Compound; Space group; Case; Functional; Result
GaAl2P2As; Cm; +2% biaxial strain in the (001) plane; SevenNet-0 (machine-learned potential); "energy relative to the unstrained cell 7.574 meV/atom; mean in-plane stress, positive in tension 2.760 GPa"
t-ZrO2; -; -; PBE; lowest optical phonon at the zone centre (negative if imaginary) 73.26 cm⁻¹